Simulation summary

thermal ALD of Ni on Ni(111) from Ni(tmeda)Cl2, then O3, then H2, doses: 10 Pa for 2 s then 100 Pa for 10 s then 100 Pa for 10 s, with 5 s purges, tmeda: tetramethylethylenediamine by a mean-field microkinetic model on rev-vdW-DF2 (worse than guessing on published processes) (remark: this model missed its lab check; may miss an oxide, with no Hubbard U; the model has no sink for the precursor's carbon, so any that stays limits growth; the film may be impure; by-products leave only because the model's crowding weakens their binding) -> T$_{low}$ of the atomic layer deposition window, scanned from 50 to 400 °C 150 °C
TiN film grown by thermal ALD from successive Ti(CH$_{3}$)Cl$_{3}$, H$_{2}$ and NH$_{3}$ exposures, in that order, on N/Ti-terminated TiN(100), doses: 10 Pa for 2 s then 100 Pa for 10 s then 100 Pa for 10 s, with 5 s purges by a mean-field microkinetic model on optB88-vdW//rev-vdW-DF2 (worse than guessing on published processes) (remark: this model missed its lab check; the model lacks some of a nitride's states, so a lack of growth may be false; growth from the precursor alone may be false; the model has no sink for the precursor's carbon, so any that stays limits growth) -> T$_{low}$ of the atomic layer deposition window, scanned from 50 to 400 °C 350 °C